Simulation summary

Within r²SCAN+rVV10, Sr2Mg2SbAs3 [Imm2] is found to have a magnetic moment per atom of 0.00 μ_B/atom.